Computed values

With r2SCAN, we obtain for In substituting for Pd (next to 4 Pd, 3 Zn and 4 Zr) in Zr2Pd4ZnAl (space group P-3m1) (1 in 16) a lattice constant a of 4.319 Å, a lattice constant c of 8.545 Å, a mean distance from the doped site to its 11 nearest neighbours of 2.871 Å and a change in volume per atom of 1.410 %.
Calculations on NiPtAg4Cu10 (space group Pm) with HSE06 yield a computed band gap of 0.00 eV.
Calculations on tetragonal C₂CrTa(110) surface (space group P4/mmm) (thickness t = 4.3 Å) with PBEsol yield a mean distance to the nearest neighbour of 1.991 Å, a distance between the film's outermost nuclei of 2.103 Å and a shortest distance between two atoms of 1.923 Å.
Calculations on a (11-20)-oriented film of CaGaRhSr (≈11-Å-thick layer with the outermost Ga substituted by Al, indices in the ordered crystal's lattice basis) with PBEsol yield a work function of 3.12 eV.
With MACE-MPA-0 (machine-learned potential), we obtain for cubic GaIn₈Pt₃ (space group Pm-3m) (remark: without LO-TO splitting) a highest zone-center phonon of 152 cm⁻¹.
Calculations on a neutral platinum vacancy (site 4 of 5) in tetragonal GaPt₁₂Y₃ (space group P4/mmm) (32-atom simulation cell) with r2SCAN yield a density of states within about 0.4 eV of the Fermi level of 0.575 states/eV per atom.
With r2SCAN, we obtain for a neutral lithium vacancy in monoclinic F₆HHgLi₂ (space group C2/m) (30-atom simulation cell) a density of states within about 0.4 eV of the Fermi level of 0.239 states/eV per atom.
With ωB97X, we obtain for bismuth on the antimony site in cubic KNaRbSb (space group F-43m) (on 1 of 8 sublattice sites) a computed widest gap near the Fermi level of 5.365 eV and a computed gap between filled and empty levels of 5.365 eV.